Simulation summary

According to HSE06 (partly with r2SCAN force constants) + T-matrix and Boltzmann transport, Cl in an interstitial position in 4H-SiC [P6_3mc, no. 186] (4H polytype, +1 charge state, defect concentration 1×10²⁰ cm⁻³, free-carrier scattering neglected, directionally averaged) (remark: the same calculation in r2SCAN missed its lab check on dopants that give free carriers; the defect's scattering is probably a little low) has a lattice thermal conductivity at 300 K (free paths limited by boundaries to 20 nm) of 25.7 W/(m K), a lattice thermal conductivity at 300 K (free paths limited by boundaries to 100 nm) of 55.4 W/(m K) and a lattice thermal conductivity at 300 K (free paths limited by boundaries to 1000 nm) of 102 W/(m K).